Computed values

## ordered Ba0.75Sr0.25S (P4/mmm), (111)-oriented surface, terminated by half a plane of BaS over BaS and SrS
r2SCAN+rVV10 results
E_surf: 0.58 J/m²

## LiGaCl4 (P21/c), (001)-oriented surface, terminated by 2 Cl over Li, from the bulk band edges
DFT-r2SCAN results
ionisation energy: 8.24 eV

## HfZrO4 (Pc), Ga on Hf's site next to Ga on Hf's site, an ordered alloy
DFT-HSE06 results
remark: some electrons of Ga_Hf–Ga_Hf(-4) may be the host's own
trap level E_t − E_v (4-/2-): 5.27 eV
trap depth E_c − E_t (4-/2-): 0.31 eV

## Mg3ZnTe4 (P-43m), Ho on Zn's site
DFT-HSE06 results
remark: 4f levels left out
trap level E_t − E_v (0/+): 2.77 eV
trap depth E_c − E_t (0/+): 0.05 eV

## β-Si3N4 (P63/m), vacancy–carbon defect pair (V_{Si}–C_{Si})
DFT-HSE06 results
remark: some electrons of C_Si–v_Si(-6) may be the host's own; C_Si–v_Si(-6) may not be converged; C_Si–v_Si can rearrange into a lower defect
metastable trap level E_t − E_v (6-/5-): 4.78 eV
metastable trap depth E_c − E_t (6-/5-): 0.99 eV

## Ga7AlSb8 (F-43m), Sb on Ga's site, site 4a at 0 0 0
r2SCAN+rVV10 with HSE06 band edges results
remark: further charges may be stable
trap level E_t − E_v (+/2+): 0.29 eV
trap depth E_c − E_t (+/2+): 0.64 eV
trap level E_t − E_v (0/+): 0.66 eV
trap depth E_c − E_t (0/+): 0.26 eV

## zircon-type HfSiO4, fluorine–aluminum defect pair (F_{O}–Al_{Si})
DFT-HSE06 results
remark: shallow levels aren't counted
highest stable charge state: 1 e

## BaZrN2 (P4/nmm), interstitial zirconium
DFT-HSE06 results
remark: further charges may be stable
trap level E_t − E_v (0/+): 2.07 eV
trap depth E_c − E_t (0/+): 0.00 eV

## Cu2InBSe4 (I-4), (110)-oriented surface, terminated by Se over CuB, from the bulk band edges
DFT-r2SCAN results
electron affinity χ: 4.34 eV

## Si, sulfur–gallium defect pair (S_{Si}–Ga_{Si})
DFT-HSE06 results
trap level E_t − E_v (0/+): 0.96 eV
trap depth E_c − E_t (0/+): 0.18 eV

## Mg2HgCdSe4 (I-42m), cadmium monovacancy
r2SCAN+rVV10 with HSE06 band edges results
remark: further charges may be stable
E_ZPL (electron capture, initial charge -1): 0.81 eV
Franck–Condon shift for electron capture at charge -1: 0.53 eV
average phonon energy for electron capture in charge state -1: 21 meV
lower-bound estimate of the Huang–Rhys parameter S for electron trapping in charge state -1: 25.7
classical nonradiative multiphonon (NMP) barrier for electron capture in charge state -1: 0.04 eV

## ordered Ga0.75Al0.25N (Cm), substitutional carbon impurity at the nitrogen site, Wyckoff position 2a (0.44, 0, 0.77)
DFT-HSE06 results
trap level E_t − E_v (0/+): 0.33 eV
trap depth E_c − E_t (0/+): 3.40 eV
trap level E_t − E_v (-/0): 1.06 eV
trap depth E_c − E_t (-/0): 2.67 eV

## In6MoO12 (R-3), self-trapped electron polaron
DFT-r2SCAN results
trapping energy: 0.64 eV
energy level below the conduction band minimum: 1.54 eV
strain energy of the distorted lattice: 0.90 eV

## C (Fd-3m), silicon–arsenic defect pair (Si_{C}–As_{C})
DFT-r2SCAN results
pairing energy for (As_{C}–Si_{C})^+ formed from As_{C}^+ + Si_{C}^0 (> 0 is attractive): -1.96 eV

## smirnite (Bi2O2(TeO3)), substitutional iron impurity at the tellurium site
r2SCAN+rVV10 with HSE06 band edges results
unpaired-spin count for q = +2: 2
unpaired-spin count for q = 0: 2
unpaired-spin count for q = -1: 5
unpaired-spin count for q = -2: 4

## Ba8ZrTi7O24 (I4mm), (100)-oriented surface, terminated by Ba8O8 over ZrTi7O16, from the bulk band edges
DFT-HSE06 results
ionisation energy: 3.73 eV

## AlN, substitutional hydrogen impurity at the nitrogen site, at the chemical potential limit most favorable to the defect
r2SCAN with HSE06 band edges results
defect formation enthalpy with the Fermi energy at midgap: 2.80 eV

## NaCl-type LaP, lanthanum monovacancy
r2SCAN+rVV10 with HSE06 band edges results
remark: further charges may be stable
unpaired-spin count for q = +2: 1

## Tm(OH)2Cl (Pnma)
r2SCAN+rVV10 results
center-to-center distance between adjacent layers in the bulk: 6.27 Å
minimum interatomic separation between neighbouring layers: 2.44 Å

## ferroelectric orthorhombic HfO2, tantalum–lanthanum defect pair (Ta_{Hf}–La_{Hf})
PBE0 results
trap level E_t − E_v (0/+): 0.97 eV
trap level E_t − E_v (-/0): 5.19 eV
trap level E_t − E_v (3-/-): 5.66 eV

## SrZrAs2 (R-3m), (10-11) surface, ending in Sr over As and, on the other side, ending in As over Zr
r2SCAN+rVV10 results
surface energy averaged over both terminations: 1.23 J/m²
mean direction-averaged surface stress (tensile positive): 0.0 N/m

## AgRuO4 (I41/a), (001)-oriented surface, terminated by 2 O over AgRu, pattern: 1 of 2 that end so
DFT-r2SCAN results
direction-averaged surface stress (tensile positive): 0.8 N/m

## Fe2(SeO4)3 (P21/c), (10-1)-oriented surface, terminated by 3 O over O, Se and O
r2SCAN+U results
E − E_VBM of occupied surface states: 1.51 eV
direction-averaged surface stress (tensile positive): 0.4 N/m

## monoclinic ZrO2 (P21/c), C on O's site
PBE0 results
metastable trap level E_t − E_v (2+/3+): 3.44 eV
metastable trap level E_t − E_v (+/2+): 3.27 eV
metastable trap level E_t − E_v (0/+): 3.40 eV
metastable trap level E_t − E_v (-/0): 3.43 eV
metastable trap level E_t − E_v (2-/-): 3.15 eV

## LuBiO3 (Pnma), (001) surface, ending in 2 O over O, from the bulk band edges
DFT-HSE06 results
electron affinity χ: 1.46 eV

## smithsonite (ZnCO3), oxygen monovacancy
DFT-HSE06 results
trap level E_t − E_v (2-/-): 5.55 eV
trap depth E_c − E_t (2-/-): 0.28 eV

## CaInF5 (C2/c), substitutional lithium impurity at the calcium site, at the chemical potential limit most favorable to the defect
r2SCAN with HSE06 band edges results
remark: further charges may be stable
defect formation enthalpy with the Fermi energy at midgap: 0.19 eV

## scheelite-type RbIO4, substitutional strontium impurity at the rubidium site
r2SCAN with HSE06 band edges results
remark: further charges may be stable
unpaired-spin count for q = +1: 0.00
unpaired-spin count for q = 0: 1

## La(CN2)Cl (P21/m), substitutional sulfur impurity at the chlorine site
DFT-HSE06 results
trap level E_t − E_v (0/+): 0.89 eV
trap depth E_c − E_t (0/+): 3.77 eV
trap level E_t − E_v (-/0): 1.03 eV
trap depth E_c − E_t (-/0): 3.63 eV

## Ag3BiCd2O6 (C2/m), oxygen monovacancy, Wyckoff position 8j (0.09, 0.35, 0.33), chemical potentials set by the decomposition products
r2SCAN with HSE06 band edges results
remark: further charges may be stable
defect formation enthalpy with the Fermi energy at midgap: 1.04 eV

## 4H-ZnS (P63mc), (21-30) surface, ending in half a plane of Zn2S2 over ZnS
DFT-r2SCAN results
direction-averaged surface stress (tensile positive): -0.1 N/m

## wurtzite-stannite Cu2HgSiS4, mercury-on-copper antisite
DFT-HSE06 results
remark: further charges may be stable
trap level E_t − E_v (0/+): 1.62 eV
trap depth E_c − E_t (0/+): 0.02 eV